Simulation summary

r²SCAN run on cubic Laves phase LaMg₂ finished: heat of formation = -0.15 eV/atom
r²SCAN run on Rh₂Ir₂Be₃ (I4/mmm, tetragonal) finished: cell volume per atom = 11.1 Å^3/atom
PBE run on MoC/HfO₂ (2.4 nm)/SiO₂ (0.7 nm) gate stack with 3 vacancies in the oxygen plane and 4 in the contact plane finished: Vth = 0.130 V, log₁₀ of the gate dielectric leakage = -5.78 A/cm², channel sheet carrier density = 7.98 10¹²/cm², Φm,eff = 4.34 eV, interfacial separation energy = 7.29 J/m²
r²SCAN run on Th₂Pd₂In (P4/mbm, tetragonal) finished: crystallographic density Dx = 10.94 g/cc, energy above the convex hull of competing phases = -52 meV/atom, cohesive energy (E_coh) = 5.34 eV/atom, electronic DOS g(EF) = 0.70 per eV per atom